Calculated properties

Crystal	Case	Functional	Remark	Result
the gas-phase dissociative electron attachment e⁻ + Ru(allyl)Cl(CO)3 → Ru(allyl)(CO)3 + Cl⁻	-	PBE0-D3(BJ)//ωB97X-D3(BJ)	not checked against measurements	reaction threshold energy from thermochemistry at 0 K -0.10 eV
hexafluorobutadiene adsorbed on α-cristobalite SiO2(101) with 4.9 Si-CH3 per nm²	coverage 0.61 per nm², intact	RPBE-D3//r2SCAN+rVV10	not checked against measurements; at best metastable, as a reacted form is lower in r2SCAN+rVV10	E$_{slab}$+ads − E$_{slab}$ − E$_{ads}$,free -0.26 eV
Mn–Y pair (neutral atoms, isolated)	ΔE = E$_{pair}$ − ΣE_atom, lowest electronic state identified	scalar-relativistic CCSD(T)	not checked against measurements	interaction energy ΔE$_{int}$ at 0.9 Å 174.7 eV; interaction energy ΔE$_{int}$ at 1 Å 104.1 eV; interaction energy ΔE$_{int}$ at 1.1 Å 63.28 eV; interaction energy ΔE$_{int}$ at 1.2 Å 38.67 eV; interaction energy ΔE$_{int}$ at 1.3 Å 23.47 eV; interaction energy ΔE$_{int}$ at 1.4 Å 14.17 eV
low-density a-InGaZnO$_{4}$ (ρ = 5.53 g/cm³)	O atom (bonded to 3 In and 1 Ga; to 2 In and 2 Ga without the defect; 3.56 Å from the defect) at interstitial H (charge -1; as a hydroxyl; nearest metals In at 2.5 Å, In at 2.7 Å, Ga at 2.9 Å, In at 3.0 Å and Ga at 3.0 Å)	r²SCAN	such values missed their lab check; a learned potential made the glass; it may ionize in a larger cell; metals trap two of the electrons, and in HSE06 such forms are almost never as stable as charge +1	¹⁷O QCC (C_Q) 3.61 MHz; electric field gradient asymmetry parameter 0.56
clean (111) facet of Cu	bis(ethylcyclopentadienyl)ruthenium adsorbed on a full inhibitor layer of 1-octanethiol (bound by OctSH → C8H17S* + ½ H2; 6.1 per nm²), less one molecule per cell,, 1.48 nm² supercell, gas pressure 10 Pa	transition-state theory on r2SCAN+rVV10	not checked against measurements; with estimated vibrations	log10 of the equilibrium fractional coverage by the intact molecule at 250 °C, ignoring reactions -9.0
O interstitial in amorphous Ga$_{2}$O$_{3}$	site relaxing to a peroxide at q = 0, d(O–Ga) = 1.86, 2.16 Å on the first O and 1.90, 2.16 Å on the second, E$_{F}$ = E$_{CBM}$, μ_O = ½E(O$_{2}$)	HISS	a learned potential made the glass; not checked against measurements, and a related check on crystals missed; a single hole may be bound too weakly; one site in one model	charged-state formation energy (q = -1) -0.21 eV
B-substituted wurtzite Al$_{0.67}$Sc$_{0.33}$N (16.7% cation-site substitution)	(0001) film, ε$_{xx}$ = ε$_{yy}$ = -2%, single SQS cell (Al$_{24}$Sc$_{16}$B$_{8}$N$_{48}$)	r2SCAN+rVV10	this method missed its lab check	electromechanical coupling coefficient k_t² 8.4 %
Sc,F-codoped polar orthorhombic Hf$_{0.5}$Zr$_{0.5}$O$_{2}$ (Pca2₁) with Sc on 6.25% of cation sites and F on 3.12% of anion sites	zero stress, one Hf$_{15}$Zr$_{15}$Sc$_{2}$O$_{62}$F$_{2}$ SQS supercell, coherent switching, oxygen moving across the cation planes, Pbcm pathway	PBEsol	the same calculation in r2SCAN+rVV10 missed its lab check; real films switch at far lower fields	E$_{c}$,int from the path's maximum slope, forward direction 15.4 MV/cm; E$_{c}$,int from the path's maximum slope, backward direction 15.4 MV/cm
amorphous 4:2:3 indium-gallium-zinc oxide	Ga atom (bonded to 5 O; 3.96 Å from the defect) at an O vacancy holding two H (charge 0; as two H on metals; the missing O was bonded to 3 In; nearest metals In at 2.0 Å, In at 2.2 Å, In at 2.3 Å, Ga at 3.0 Å and Zn at 3.1 Å)	HSE06 on r2SCAN geometries	such values missed their lab check; a learned potential made the glass	⁷¹Ga C_Q 12.4 MHz
a-In-Ga-O (cation ratio In:Ga = 3:1)	In atom (bonded to 5 O; 3.75 Å from the defect) at an O vacancy holding one H (charge -1; as H on metal; the missing O was bonded to 3 In and 1 Ga; nearest metals In at 2.0 Å, Ga at 2.1 Å, In at 2.5 Å, In at 3.3 Å and In at 3.6 Å)	HSE06 on r2SCAN geometries	such values missed their lab check, which had only other elements; a learned potential made the glass; it may ionize in a larger cell; metals trap two of the electrons, and in HSE06 such forms are almost never as stable as charge +1; includes a lasting rearrangement of the glass	¹¹⁵In C_Q 81 MHz
organosilicate glass (SiCOH) with CH2 as a quarter of its bridges (modelled as Si32C16O48H32)	one H2O molecule, at one cell's bottleneck, in a ring of 9 Si, 1 C and 8 O atoms, centred 2.16 Å from the nearest atom of the undisturbed glass, closest contact H to O 1.68 Å	r2SCAN+rVV10	the glass is a bond-switching model	hop length d over the migration barrier 5.2 Å; largest shift in position of a glass atom from before to after the hop 0.2 Å; barrier height of that single hop above the higher of its two minima, at coarser numerical settings 0.72 eV; E$_{TS}$ − E(deeper site) for that single hop at coarser settings 0.83 eV
reaction Mo(C6H6)* → Mo* + C6H6* on Si-terminated hexagonal MoSi2(10-11)	-	harmonic transition-state theory on optB88-vdW//rev-vdW-DF2	the same calculation in rev-vdW-DF2 missed its lab check on barriers; the saddle has no imaginary mode on a rigid slab; a much lower path may exist; DFT didn't follow the whole path	log10 k$_{f}$(200 °C) in s⁻¹ -16.7; log10 k$_{f}$(300 °C) in s⁻¹ -11.6; log10 k$_{f}$(400 °C) in s⁻¹ -7.9; log10 of the backward rate constant in site⁻¹ s⁻¹ at 300 °C and unit coverages 1.2
S-covered Al(111) at a coverage of 1.2 S atoms/nm², starting from the clean surface	reaction H2S(g) → S(surface) + H2(g), 0.83 nm² slab cell	rev-vdW-DF2//r2SCAN+rVV10	r2SCAN+rVV10 missed its lab check	mean energy of reaction for building up this coverage from zero -1.84 eV
Si(001)/SiO$_{2}$ interface	Si dangling bond (backed by three Si, a model of the Pb1 centre) with added OH near the interface, distance from interface 2 into the Si: 0.7 Å	HSE06	one site in one model; shallow levels aren't counted; a lower structure may be missing	charge state stable for all Fermi levels in the Si band gap 0.00 e
reaction Ti(N(CH3)2)2(NH3)Cl* → Ti(N(CH3)2)2(NH3)* + Cl* on N/Ti-terminated TiN(100)	-	RPBE//rev-vdW-DF2	this method puts whole depositions too far uphill	ΔE$_{rxn}$ (species adsorbed separately) 0.51 eV
Gd-substituted wurtzite GaN (33.3% cation-site substitution)	(0001) film, ε$_{xx}$ = ε$_{yy}$ = -3%, single SQS cell (Ga$_{32}$Gd$_{16}$N$_{48}$)	r2SCAN+rVV10	not checked against measurements	electromechanical coupling coefficient k_t² 1.4 %